Relaxed structures from a DFT study of Ru on Si's site at the 90° Shockley partial in Si (Fd-3m)

They can include metastable forms and reference structures, such as a clean host or a free molecule. Learned potentials proposed many of the starting structures, and made any amorphous part.

The defect in the dipole's cell (RuSi575, charge -1, net moment 1 μB), relaxed in r2SCAN:
576
Lattice="18.8433 -18.9121 -0.0004 21.0148 18.9121 -0.0003 0 0 15.3992" pbc="T T T"
Si 16.461 -12.984 0.04
Si 23.085 -12.988 0.048
Si 18.675 -12.197 0.038
Si 25.258 -12.151 0.044
Si 11.933 -9.845 0.027
Si 18.643 -9.837 0
Si 25.231 -9.814 -0.001
Si 7.473 -6.657 0.048
Si 9.704 -5.787 0.045
Si 30.739 3.386 0.039
Si 30.725 5.799 0.03
Si 32.954 6.669 0.039
Si 26.262 9.033 0.008
Si 21.788 9.848 0.001
Si 28.495 9.855 0.029
Si 15.161 12.18 0.037
Si 21.751 12.209 0.036
Si 17.338 13.002 0.035
Si 23.967 12.995 0.047
Si 21.005 -16.15 0.096
Si 16.56 -15.344 0.076
Si 9.694 -3.37 0.068
Si 31.827 -2.913 0.082
Si 5.063 -2.749 0.105
Si 35.365 2.766 0.081
Si 8.648 2.898 0.131
Si 4.339 3.57 0.101
Si 17.237 15.354 0.085
Si 23.866 15.356 0.087
Si 19.414 16.162 0.087
Si 37.958 -0.389 0.154
Si 2.473 0.403 0.182
Si 35.713 0.41 0.191
Si 31.532 -0.615 0.339
Si 4.732 -0.392 0.256
Si 9.088 0.619 0.533
Si 29.369 -0.449 1.26
Si 11.359 0.63 1.428
Si 15.755 -0.393 1.699
Si 13.152 -3.471 1.827
Si 19.921 -3.535 1.845
Si 26.459 -3.536 1.845
Si 15.454 -2.738 1.826
Si 22.162 -2.731 1.85
Si 22.514 -0.392 1.81
Si 18.021 0.395 1.766
Si 24.832 0.37 1.827
Si 18.297 2.745 1.824
Si 11.777 2.911 1.789
Si 20.537 3.545 1.841
Si 13.992 3.6 1.809
Si 14.053 5.94 1.85
Si 15.299 -9.833 1.927
Si 21.954 -9.836 1.925
Si 28.519 -9.791 1.877
Si 17.53 -9.049 1.919
Si 24.15 -9.022 1.918
Si 30.721 -6.755 1.882
Si 17.567 -6.686 1.882
Si 24.179 -6.673 1.884
Si 13.086 -5.852 1.88
Si 19.801 -5.895 1.879
Si 26.384 -5.883 1.867
Si 28.632 -2.696 1.932
Si 25.027 2.722 1.852
Si 27.339 3.385 1.892
Si 27.368 5.797 1.901
Si 20.64 5.905 1.874
Si 16.26 6.708 1.871
Si 22.876 6.689 1.886
Si 9.686 6.804 1.868
Si 16.278 9.053 1.91
Si 22.902 9.055 1.919
Si 11.896 9.834 1.877
Si 25.135 9.836 1.931
Si 18.476 9.855 1.918
Si 17.691 -16.14 2.012
Si 19.889 -15.348 2.013
Si 13.098 -13.01 1.968
Si 19.788 -12.99 1.97
Si 15.322 -12.203 1.959
Si 21.986 -12.193 1.966
Si 10.815 -9.025 1.953
Si 10.828 -6.62 1.957
Si 32.905 -5.959 1.968
Si 6.317 -5.888 1.979
Si 32.833 -3.628 2.044
Si 6.242 -3.515 2.017
Si 34.976 -2.758 2.015
Si 8.464 -2.649 2.029
Si 31.964 2.674 1.993
Si 5.438 2.769 2.036
Si 34.181 3.53 1.99
Si 7.567 3.662 2.043
Si 7.508 5.994 1.974
Si 29.603 6.624 1.951
Si 29.611 9.028 1.951
Si 18.435 12.21 1.957
Si 25.107 12.21 1.965
Si 20.634 13.003 1.966
Si 20.527 15.36 2.008
Si 22.725 16.151 2.018
Si 1.4 -0.4 2.102
Si 34.664 -0.404 2.137
Si 39.003 0.409 2.091
Si 5.801 0.421 2.206
Si 32.414 0.341 2.255
Si 8.083 -0.311 2.392
Ru 28.492 0.029 3.349
Si 12.379 -0.302 3.422
Si 14.675 0.408 3.597
Si 12.027 -2.644 3.743
Si 19.103 -0.398 3.695
Si 26.071 -0.396 3.72
Si 21.365 0.401 3.702
Si 28.492 2.361 3.746
Si 15.003 2.752 3.725
Si 10.774 3.761 3.74
Si 18.64 -9.841 3.849
Si 25.224 -9.823 3.847
Si 14.171 -9.044 3.847
Si 20.855 -9.047 3.844
Si 27.419 -9.043 3.803
Si 14.201 -6.663 3.809
Si 20.891 -6.688 3.808
Si 27.415 -6.723 3.792
Si 29.624 -6.022 3.799
Si 16.456 -5.898 3.8
Si 23.106 -5.881 3.806
Si 29.619 -3.713 3.799
Si 16.559 -3.535 3.757
Si 23.229 -3.526 3.778
Si 18.822 -2.748 3.76
Si 25.444 -2.704 3.768
Si 21.631 2.753 3.759
Si 17.227 3.541 3.75
Si 23.899 3.528 3.766
Si 17.327 5.898 3.79
Si 23.986 5.893 3.803
Si 10.78 6.066 3.78
Si 12.997 6.749 3.778
Si 19.544 6.697 3.801
Si 26.245 6.65 3.809
Si 26.262 9.037 3.848
Si 12.997 9.07 3.798
Si 19.571 9.057 3.837
Si 15.193 9.845 3.838
Si 21.788 9.847 3.847
Si 21.004 -16.152 3.946
Si 16.545 -15.351 3.928
Si 16.453 -12.99 3.891
Si 23.082 -12.992 3.897
Si 18.669 -12.202 3.888
Si 25.255 -12.157 3.892
Si 11.934 -9.846 3.876
Si 7.475 -6.66 3.897
Si 9.705 -5.788 3.895
Si 9.696 -3.371 3.917
Si 31.7 -2.755 3.919
Si 35.346 2.759 3.934
Si 30.708 3.387 3.881
Si 30.729 5.794 3.876
Si 32.951 6.669 3.886
Si 28.497 9.852 3.876
Si 15.155 12.18 3.882
Si 21.751 12.208 3.884
Si 17.332 13.007 3.886
Si 23.968 12.994 3.893
Si 17.229 15.359 3.932
Si 23.867 15.355 3.935
Si 19.407 16.163 3.939
Si 5.063 -2.749 3.954
Si 30.965 -0.468 3.982
Si 37.927 -0.392 4.025
Si 2.474 0.401 4.034
Si 8.649 2.898 3.981
Si 4.338 3.567 3.951
Si 4.733 -0.393 4.106
Si 35.663 0.4 4.072
Si 9.092 0.619 4.383
Si 11.364 0.63 5.277
Si 28.543 -0.653 5.464
Si 15.753 -0.392 5.547
Si 24.717 0.371 5.532
Si 22.444 -0.39 5.618
Si 18.019 0.395 5.611
Si 11.779 2.913 5.638
Si 27.326 3.408 5.604
Si 28.517 -9.795 5.725
Si 30.725 -6.781 5.721
Si 17.56 -6.692 5.73
Si 24.152 -6.708 5.736
Si 13.085 -5.852 5.729
Si 19.793 -5.9 5.726
Si 26.356 -5.949 5.725
Si 26.406 -3.62 5.693
Si 13.152 -3.471 5.677
Si 19.905 -3.541 5.691
Si 15.453 -2.738 5.675
Si 22.14 -2.736 5.686
Si 18.295 2.745 5.671
Si 25.008 2.72 5.68
Si 20.534 3.545 5.683
Si 13.994 3.6 5.657
Si 27.357 5.807 5.715
Si 14.054 5.94 5.698
Si 20.638 5.905 5.72
Si 16.261 6.707 5.718
Si 22.874 6.692 5.727
Si 9.686 6.801 5.717
Si 11.9 9.815 5.724
Si 13.081 -13.024 5.817
Si 19.782 -12.997 5.819
Si 15.309 -12.215 5.809
Si 21.98 -12.204 5.816
Si 21.942 -9.851 5.775
Si 15.292 -9.842 5.776
Si 17.524 -9.056 5.769
Si 10.814 -9.027 5.802
Si 24.137 -9.048 5.77
Si 10.828 -6.622 5.807
Si 6.318 -5.889 5.827
Si 32.886 -5.933 5.789
Si 32.799 -3.587 5.821
Si 28.634 -2.962 5.761
Si 31.922 2.663 5.826
Si 34.155 3.513 5.846
Si 7.508 5.992 5.823
Si 29.599 6.619 5.79
Si 29.61 9.025 5.801
Si 16.278 9.052 5.755
Si 22.902 9.056 5.766
Si 25.135 9.838 5.774
Si 18.475 9.855 5.765
Si 18.434 12.211 5.803
Si 25.107 12.211 5.811
Si 20.634 13.001 5.813
Si 17.687 -16.144 5.859
Si 19.886 -15.353 5.862
Si 6.244 -3.516 5.865
Si 34.949 -2.749 5.851
Si 8.465 -2.649 5.878
Si 34.451 -0.422 5.941
Si 39.004 0.407 5.938
Si 5.438 2.768 5.886
Si 7.568 3.66 5.893
Si 20.526 15.358 5.854
Si 22.725 16.149 5.866
Si 1.401 -0.402 5.951
Si 32.072 0.28 5.981
Si 5.805 0.42 6.054
Si 8.086 -0.311 6.241
Si 12.381 -0.301 7.273
Si 14.676 0.41 7.448
Si 19.094 -0.398 7.545
Si 25.623 -0.405 7.529
Si 27.868 0.343 7.455
Si 21.353 0.405 7.546
Si 27.419 -6.744 7.649
Si 16.453 -5.901 7.65
Si 16.555 -3.537 7.607
Si 23.185 -3.542 7.623
Si 25.402 -2.758 7.61
Si 18.817 -2.749 7.61
Si 12.027 -2.644 7.593
Si 28.36 2.673 7.603
Si 15.002 2.755 7.576
Si 21.622 2.756 7.606
Si 17.227 3.539 7.599
Si 23.888 3.535 7.599
Si 10.776 3.76 7.59
Si 17.327 5.896 7.637
Si 23.981 5.899 7.647
Si 10.781 6.066 7.63
Si 13 6.744 7.629
Si 19.544 6.697 7.648
Si 26.24 6.653 7.641
Si 16.448 -12.995 7.739
Si 23.081 -12.996 7.747
Si 18.664 -12.208 7.737
Si 25.254 -12.164 7.743
Si 11.927 -9.852 7.726
Si 18.633 -9.847 7.699
Si 25.222 -9.832 7.699
Si 20.847 -9.055 7.694
Si 27.42 -9.06 7.658
Si 14.167 -9.049 7.697
Si 7.474 -6.658 7.746
Si 14.198 -6.667 7.659
Si 20.876 -6.697 7.659
Si 29.643 -6.088 7.658
Si 23.088 -5.896 7.656
Si 9.705 -5.787 7.744
Si 29.656 -3.794 7.678
Si 30.71 3.37 7.739
Si 30.709 5.789 7.731
Si 32.941 6.659 7.738
Si 26.26 9.04 7.691
Si 12.999 9.065 7.65
Si 19.571 9.056 7.684
Si 21.788 9.847 7.694
Si 15.191 9.854 7.677
Si 28.495 9.854 7.724
Si 15.148 12.195 7.707
Si 21.751 12.207 7.731
Si 17.328 13.01 7.728
Si 23.968 12.994 7.74
Si 21.004 -16.155 7.794
Si 16.54 -15.356 7.774
Si 9.696 -3.371 7.767
Si 31.764 -2.875 7.804
Si 5.065 -2.75 7.802
Si 37.877 -0.397 7.834
Si 35.339 2.754 7.773
Si 8.65 2.897 7.831
Si 4.338 3.564 7.8
Si 17.219 15.363 7.768
Si 23.868 15.354 7.781
Si 19.399 16.162 7.777
Si 2.48 0.4 7.877
Si 35.582 0.385 7.851
Si 4.738 -0.394 7.953
Si 31.257 -0.596 8.113
Si 9.094 0.619 8.234
Si 11.366 0.631 9.128
Si 29.046 -0.644 9.153
Si 15.754 -0.392 9.399
Si 26.419 -3.599 9.537
Si 13.152 -3.47 9.527
Si 19.896 -3.542 9.544
Si 28.632 -2.916 9.546
Si 15.453 -2.738 9.526
Si 22.129 -2.738 9.545
Si 22.376 -0.386 9.498
Si 18.018 0.396 9.466
Si 24.614 0.414 9.474
Si 18.294 2.746 9.523
Si 24.965 2.757 9.539
Si 11.78 2.913 9.489
Si 20.532 3.547 9.534
Si 27.265 3.501 9.538
Si 13.995 3.602 9.511
Si 15.293 -9.839 9.626
Si 21.944 -9.848 9.624
Si 28.521 -9.802 9.581
Si 17.524 -9.055 9.619
Si 24.139 -9.043 9.619
Si 30.741 -6.802 9.59
Si 17.557 -6.692 9.582
Si 24.159 -6.7 9.584
Si 13.086 -5.852 9.579
Si 19.789 -5.901 9.579
Si 26.364 -5.934 9.567
Si 14.053 5.943 9.554
Si 20.637 5.907 9.57
Si 27.333 5.875 9.585
Si 29.595 6.631 9.647
Si 16.261 6.708 9.565
Si 22.872 6.694 9.577
Si 9.687 6.795 9.57
Si 16.277 9.054 9.596
Si 22.9 9.058 9.615
Si 11.907 9.799 9.584
Si 25.133 9.84 9.621
Si 18.476 9.854 9.613
Si 18.433 12.21 9.647
Si 17.687 -16.145 9.703
Si 19.886 -15.353 9.709
Si 13.088 -13.017 9.667
Si 19.783 -12.997 9.667
Si 15.315 -12.21 9.659
Si 21.981 -12.202 9.665
Si 10.814 -9.024 9.652
Si 10.828 -6.619 9.657
Si 32.913 -5.976 9.654
Si 6.317 -5.888 9.676
Si 32.854 -3.644 9.71
Si 6.243 -3.515 9.715
Si 34.983 -2.756 9.714
Si 8.465 -2.649 9.728
Si 31.95 2.665 9.691
Si 5.438 2.767 9.735
Si 34.174 3.523 9.692
Si 7.568 3.658 9.743
Si 7.508 5.989 9.675
Si 29.609 9.035 9.652
Si 25.106 12.212 9.66
Si 20.633 13.001 9.659
Si 20.525 15.358 9.696
Si 22.724 16.147 9.71
Si 1.389 -0.404 9.779
Si 34.593 -0.41 9.844
Si 38.986 0.403 9.75
Si 5.805 0.42 9.903
Si 32.306 0.317 9.975
Si 8.086 -0.311 10.091
Si 12.383 -0.301 11.125
Si 28.048 0.322 11.117
Si 25.756 -0.394 11.331
Si 14.68 0.409 11.303
Si 12.028 -2.643 11.444
Si 19.08 -0.397 11.411
Si 21.33 0.411 11.431
Si 28.4 2.663 11.438
Si 15.005 2.754 11.427
Si 10.776 3.759 11.441
Si 18.639 -9.84 11.549
Si 25.225 -9.826 11.548
Si 14.169 -9.046 11.547
Si 20.854 -9.047 11.544
Si 27.421 -9.05 11.507
Si 14.199 -6.665 11.51
Si 20.885 -6.689 11.508
Si 27.423 -6.73 11.496
Si 29.642 -6.052 11.498
Si 16.453 -5.899 11.502
Si 23.1 -5.886 11.504
Si 29.65 -3.749 11.489
Si 16.554 -3.536 11.46
Si 23.204 -3.529 11.47
Si 18.815 -2.749 11.466
Si 25.426 -2.738 11.452
Si 21.611 2.762 11.465
Si 17.229 3.542 11.453
Si 23.872 3.55 11.472
Si 17.328 5.901 11.489
Si 23.972 5.913 11.506
Si 10.781 6.064 11.484
Si 12.998 6.749 11.489
Si 19.546 6.696 11.502
Si 26.224 6.686 11.514
Si 12.998 9.071 11.519
Si 19.571 9.056 11.535
Si 26.253 9.062 11.55
Si 15.2 9.832 11.532
Si 21.789 9.845 11.547
Si 21.003 -16.154 11.642
Si 16.556 -15.346 11.623
Si 16.457 -12.986 11.588
Si 23.082 -12.993 11.596
Si 18.672 -12.2 11.586
Si 25.255 -12.16 11.593
Si 11.93 -9.846 11.576
Si 7.474 -6.654 11.597
Si 9.706 -5.785 11.595
Si 9.696 -3.369 11.617
Si 35.36 2.764 11.626
Si 30.732 3.387 11.588
Si 4.337 3.566 11.648
Si 30.719 5.802 11.582
Si 32.951 6.668 11.588
Si 28.494 9.86 11.577
Si 15.17 12.162 11.569
Si 21.75 12.207 11.581
Si 17.341 13 11.582
Si 23.967 12.991 11.592
Si 17.246 15.353 11.626
Si 23.865 15.353 11.631
Si 19.421 16.16 11.631
Si 31.783 -2.89 11.651
Si 5.061 -2.75 11.651
Si 37.953 -0.392 11.696
Si 2.467 0.399 11.717
Si 35.705 0.409 11.726
Si 8.649 2.897 11.682
Si 4.728 -0.394 11.797
Si 31.335 -0.605 11.986
Si 9.091 0.619 12.084
Si 29.087 -0.602 12.944
Si 11.363 0.629 12.978
Si 15.755 -0.392 13.258
Si 22.443 -0.384 13.337
Si 18.021 0.397 13.334
Si 24.715 0.403 13.301
Si 11.779 2.911 13.34
Si 28.52 -9.791 13.431
Si 17.564 -6.687 13.432
Si 24.17 -6.687 13.433
Si 13.086 -5.851 13.43
Si 19.797 -5.896 13.429
Si 26.375 -5.912 13.415
Si 26.447 -3.573 13.382
Si 13.152 -3.47 13.378
Si 19.909 -3.536 13.394
Si 28.661 -2.868 13.385
Si 15.454 -2.738 13.38
Si 22.147 -2.731 13.393
Si 18.294 2.747 13.378
Si 24.988 2.752 13.385
Si 20.534 3.546 13.399
Si 27.285 3.492 13.376
Si 13.995 3.599 13.361
Si 14.055 5.938 13.404
Si 20.637 5.906 13.428
Si 27.342 5.868 13.427
Si 16.262 6.707 13.421
Si 22.873 6.692 13.443
Si 9.687 6.804 13.42
Si 11.895 9.841 13.442
Si 13.099 -13.007 13.517
Si 19.788 -12.991 13.518
Si 15.324 -12.202 13.509
Si 21.986 -12.195 13.515
Si 15.298 -9.832 13.476
Si 21.95 -9.84 13.474
Si 10.816 -9.022 13.503
Si 17.53 -9.05 13.469
Si 24.146 -9.031 13.468
Si 30.721 -6.745 13.454
Si 10.828 -6.617 13.508
Si 32.922 -5.995 13.499
Si 6.315 -5.887 13.528
Si 32.876 -3.674 13.547
Si 31.972 2.679 13.54
Si 34.191 3.536 13.542
Si 7.508 5.994 13.525
Si 29.6 6.633 13.499
Si 29.611 9.037 13.502
Si 16.28 9.053 13.459
Si 22.9 9.057 13.472
Si 25.133 9.838 13.487
Si 18.479 9.853 13.466
Si 18.438 12.207 13.504
Si 25.104 12.212 13.517
Si 20.637 13 13.513
Si 17.696 -16.14 13.557
Si 19.893 -15.348 13.56
Si 6.24 -3.514 13.565
Si 34.997 -2.761 13.557
Si 8.463 -2.648 13.578
Si 1.411 -0.401 13.641
Si 39.021 0.411 13.622
Si 5.436 2.769 13.585
Si 7.566 3.662 13.593
Si 20.53 15.357 13.555
Si 22.728 16.149 13.565
Si 34.672 -0.405 13.671
Si 32.421 0.345 13.782
Si 5.796 0.42 13.751
Si 8.08 -0.311 13.94
Si 28.095 0.345 14.921
Si 12.377 -0.303 14.974
Si 25.813 -0.388 15.207
Si 14.671 0.408 15.152
Si 27.43 -6.706 15.348
Si 16.562 -3.534 15.31
Si 23.22 -3.52 15.321
Si 18.828 -2.746 15.317
Si 25.445 -2.726 15.301
Si 12.025 -2.645 15.294
Si 19.123 -0.397 15.262
Si 21.399 0.398 15.288
Si 28.408 2.672 15.287
Si 15.002 2.752 15.278
Si 21.635 2.752 15.318
Si 17.226 3.542 15.304
Si 23.902 3.523 15.335
Si 10.774 3.76 15.289
Si 17.327 5.899 15.342
Si 10.78 6.066 15.331
Si 12.998 6.75 15.331
Si 14.172 -9.043 15.397
Si 20.858 -9.042 15.394
Si 27.427 -9.031 15.357
Si 14.202 -6.662 15.36
Si 20.893 -6.684 15.358
Si 29.626 -5.958 15.37
Si 16.458 -5.897 15.351
Si 23.107 -5.877 15.353
Si 29.635 -3.623 15.393
Si 23.987 5.891 15.361
Si 26.247 6.643 15.382
Si 19.544 6.698 15.354
Si 12.997 9.073 15.357
Si 19.572 9.057 15.389
Si 15.196 9.845 15.39
